Computed values

compound; space group; system; theory; remark; result
AuZn2AlTe4; #121; -; HISS; -; calculated band gap 2.09 eV
LuAlBr5Cl; #1; -; DFT-LDA; doubtful: it includes the strain energy of another functional's geometry; energy of mixing from LuAlCl6 and LuAlBr6 in the C2 structure 0.543 meV/atom
RaSnF6; R-3; at 12 GPa; r²SCAN; -; "lowest optical phonon at the zone centre (negative if imaginary) 120.4 cm⁻¹; mean electronic relative permittivity 2.531; long-wavelength refractive index (mean over directions) 1.591; birefringence (extraordinary less ordinary index) 0.029"
LaTlS2; #166; -; r²SCAN; -; hole mass (harmonic mean over directions) 0.435 m_e
ScMoSnN; P-6m2; -; GGA-PBEsol; without LO-TO splitting; top optical phonon 594 cm-1
KF2; R-3m; -; DFT-LDA; -; volume 18.7 Å³/atom
MnGaSn; #107; -; PBEsol+SOC; -; net moment 0.00 μB/atom
NiCd2Zn3O6; R3; -; PBEsol+DMFT; -; "largest lasting moment of a d shell in the paramagnet 1.891 μB; largest instantaneous moment of a d shell 1.923 μB"